First-principles data

[HSE06] Mg₂InN (Cmcm, #63): calculated VBM–CBM gap = 0.00 eV
[r2SCAN] CoPt₈ (I4/mmm, #139): average volume per atom = 14.9 Å³ per atom